Calculated properties

amorphous In2O3, 12 O atoms (those within 4 Å of the defect) at interstitial H (charge -1; as H on metal; nearest metals In at 1.9 Å, In at 2.1 Å, In at 2.9 Å, In at 3.3 Å and In at 3.4 Å) by r2SCAN meta-GGA (remark: not checked against measurements; a learned potential made the glass; usually not the lowest form at this charge; without the cell's charged background, about 0.2 eV higher per unit of positive charge) -> mean O 1s binding energy shift in the initial-state approximation, relative to the same atoms without the defect -0.09 eV
amorphous ternary oxide containing gallium and zinc in a mole ratio of 1 to 5, 12 O atoms (those within 4 Å of the defect) at an O vacancy (charge +2; the missing O was bonded to 4 Zn; nearest metals Zn at 1.9 Å, Zn at 2.0 Å, Zn at 2.3 Å, Zn at 2.4 Å and Ga at 2.9 Å) by r2SCAN meta-GGA (remark: not checked against measurements; a learned potential made the glass; without the cell's charged background, about 0.2 eV higher per unit of positive charge) -> mean O 1s binding energy shift in the initial-state approximation, relative to the same atoms without the defect 0.13 eV
amorphous In-Ga-Zn-O (In:Ga:Zn = 1:2:1), 13 O atoms (those within 4 Å of the defect) at an O vacancy holding one H (charge +1; as H on metal; the missing O was bonded to 1 In, 1 Ga and 1 Zn; nearest metals Ga at 1.8 Å, Zn at 2.3 Å, In at 2.6 Å, Ga at 3.2 Å and Zn at 3.3 Å) by r2SCAN meta-GGA (remark: not checked against measurements; a learned potential made the glass; without the cell's charged background, about 0.2 eV higher per unit of positive charge) -> mean O 1s binding energy shift in the initial-state approximation, relative to the same atoms without the defect 0.07 eV
amorphous ternary oxide containing gallium and zinc in a mole ratio of 1 to 2, 10 O atoms (those within 4 Å of the defect) at an O vacancy (charge +2; the missing O was bonded to 2 Ga and 2 Zn; nearest metals Zn at 2.1 Å, Ga at 2.5 Å, Ga at 2.6 Å, Ga at 2.6 Å and Zn at 2.7 Å) by r2SCAN meta-GGA (remark: not checked against measurements; a learned potential made the glass; without the cell's charged background, about 0.2 eV higher per unit of positive charge) -> mean O 1s binding energy shift in the initial-state approximation, relative to the same atoms without the defect -0.04 eV
amorphous In-Ga-Zn-O (In:Ga:Zn = 2:3:1), 11 non-hydroxyl O atoms (those within 4 Å of the defect) at interstitial H (charge -1; as a hydroxyl; nearest metals In at 2.6 Å, Ga at 2.6 Å, In at 2.7 Å, Ga at 2.8 Å and In at 2.8 Å) by r2SCAN meta-GGA (remark: not checked against measurements; a learned potential made the glass; metals trap two of the electrons, and in HSE06 such forms are almost never as stable as charge +1; includes a lasting rearrangement of the glass; without the cell's charged background, about 0.2 eV higher per unit of positive charge) -> mean O 1s binding energy shift in the initial-state approximation, relative to the same atoms without the defect -0.34 eV
amorphous In-Ga-Zn-O (In:Ga:Zn = 3:2:1), 11 O atoms (those within 4 Å of the defect) at an O vacancy holding one H (charge -1; as H on metal; the missing O was bonded to 1 In and 2 Ga; nearest metals Ga at 1.8 Å, In at 2.4 Å, Ga at 2.8 Å, In at 3.4 Å and Ga at 3.5 Å) by r2SCAN meta-GGA (remark: not checked against measurements; a learned potential made the glass; it may ionize in a larger cell; metals trap two of the electrons, and in HSE06 such forms are almost never as stable as charge +1; without the cell's charged background, about 0.2 eV higher per unit of positive charge) -> mean O 1s binding energy shift in the initial-state approximation, relative to the same atoms without the defect -0.06 eV
amorphous In-Ga-Zn oxide (In:Ga:Zn = 1:3:6), 12 non-hydroxyl O atoms (those within 4 Å of the defect) at interstitial H (charge +1; as a hydroxyl; nearest metals Ga at 2.4 Å, Zn at 2.6 Å, Zn at 2.6 Å, Ga at 2.8 Å and Zn at 3.1 Å) by r2SCAN meta-GGA (remark: not checked against measurements; a learned potential made the glass; without the cell's charged background, about 0.2 eV higher per unit of positive charge) -> mean O 1s binding energy shift in the initial-state approximation, relative to the same atoms without the defect 0.09 eV
Ga₂O₃ in the amorphous state, 15 non-hydroxyl O atoms (those within 4 Å of the defect) at interstitial H (charge +1; as a hydroxyl; nearest metals Ga at 2.3 Å, Ga at 2.4 Å, Ga at 2.4 Å, Ga at 2.5 Å and Ga at 2.9 Å) by r2SCAN meta-GGA (remark: not checked against measurements; a learned potential made the glass; without the cell's charged background, about 0.2 eV higher per unit of positive charge) -> mean O 1s binding energy shift in the initial-state approximation, relative to the same atoms without the defect 0.28 eV
amorphous Ga-Zn oxide (Ga:Zn = 5:1), 11 non-hydroxyl O atoms (those within 4 Å of the defect) at interstitial H (charge +1; as a hydroxyl; nearest metals Ga at 2.3 Å, Ga at 2.3 Å, Ga at 2.5 Å, Ga at 3.3 Å and Ga at 3.3 Å) by r2SCAN meta-GGA (remark: not checked against measurements; a learned potential made the glass; without the cell's charged background, about 0.2 eV higher per unit of positive charge) -> mean O 1s binding energy shift in the initial-state approximation, relative to the same atoms without the defect 0.14 eV
amorphous InGaZnO4 (cooled at 270 K/ps), 10 non-hydroxyl O atoms (those within 4 Å of the defect) at interstitial H (charge +1; as a hydroxyl; nearest metals Zn at 2.3 Å, Zn at 2.6 Å, In at 2.7 Å, Ga at 2.7 Å and Zn at 2.7 Å) by r2SCAN meta-GGA (remark: not checked against measurements; a learned potential made the glass; without the cell's charged background, about 0.2 eV higher per unit of positive charge) -> mean O 1s binding energy shift in the initial-state approximation, relative to the same atoms without the defect 0.14 eV
amorphous In-Ga oxide (In:Ga = 1:2), 13 O atoms (those within 4 Å of the defect) at an O vacancy holding one H (charge +1; as H on metal; the missing O was bonded to 1 In and 2 Ga; nearest metals Ga at 1.7 Å, In at 2.0 Å, Ga at 2.6 Å, Ga at 3.3 Å and In at 3.4 Å) by r2SCAN meta-GGA (remark: not checked against measurements; a learned potential made the glass; without the cell's charged background, about 0.2 eV higher per unit of positive charge) -> mean O 1s binding energy shift in the initial-state approximation, relative to the same atoms without the defect 0.12 eV
amorphous In-Ga-Zn-O (In:Ga:Zn = 5:1:3), 13 O atoms (those within 4 Å of the defect) at an O vacancy (charge 0; the missing O was bonded to 3 In and 1 Zn; nearest metals Zn at 1.7 Å, In at 2.0 Å, In at 2.2 Å, In at 2.8 Å and Zn at 3.0 Å) by r2SCAN meta-GGA (remark: not checked against measurements; a learned potential made the glass; it may ionize in a larger cell) -> mean O 1s binding energy shift in the initial-state approximation, relative to the same atoms without the defect -0.01 eV
amorphous In-Zn oxide (In:Zn = 5:1), 11 O atoms (those within 4 Å of the defect) at interstitial H (charge -1; as H on metal; nearest metals Zn at 1.8 Å, In at 2.0 Å, In at 3.3 Å, In at 3.3 Å and In at 3.4 Å) by r2SCAN meta-GGA (remark: not checked against measurements; a learned potential made the glass; usually not the lowest form at this charge; without the cell's charged background, about 0.2 eV higher per unit of positive charge) -> mean O 1s binding energy shift in the initial-state approximation, relative to the same atoms without the defect -0.18 eV
amorphous In-Ga oxide (In:Ga = 1:5), 14 O atoms (those within 4 Å of the defect) at an O vacancy holding one H (charge +1; as H on metal; the missing O was bonded to 1 In and 2 Ga; nearest metals Ga at 1.6 Å, Ga at 2.0 Å, In at 2.5 Å, Ga at 3.3 Å and Ga at 3.6 Å) by r2SCAN meta-GGA (remark: not checked against measurements; a learned potential made the glass; without the cell's charged background, about 0.2 eV higher per unit of positive charge) -> mean O 1s binding energy shift in the initial-state approximation, relative to the same atoms without the defect 0.21 eV
amorphous In-Ga-Zn oxide (In:Ga:Zn = 2:1:1), 18 O atoms (those within 4 Å of the defect) at an O vacancy holding two H (charge 0; as two H on metals; the missing O was bonded to 3 In; nearest metals In at 1.9 Å, In at 2.1 Å, In at 2.3 Å, In at 3.1 Å and Ga at 3.4 Å) by r2SCAN meta-GGA (remark: not checked against measurements; a learned potential made the glass) -> mean O 1s binding energy shift in the initial-state approximation, relative to the same atoms without the defect 0.03 eV
amorphous In-Ga-Zn-O (In:Ga:Zn = 2:1:3), 12 non-hydroxyl O atoms (those within 4 Å of the defect) at interstitial H (charge +1; as a hydroxyl; nearest metals Zn at 2.4 Å, Zn at 2.5 Å, Zn at 2.6 Å, Ga at 2.9 Å and Zn at 3.2 Å) by r2SCAN meta-GGA (remark: not checked against measurements; a learned potential made the glass; includes a lasting rearrangement of the glass; without the cell's charged background, about 0.2 eV higher per unit of positive charge) -> mean O 1s binding energy shift in the initial-state approximation, relative to the same atoms without the defect 0.02 eV